Calculations on Mg2AsCl [P3m1] with r2SCAN+D3(BJ) (remark: doubtful) yield a hole mass (harmonic mean over directions) of 0.353 m_e. With DFT (PBE), we obtain for GeCSi2O8 [C2] a hole mass (harmonic mean over directions) of 2.790 m_e.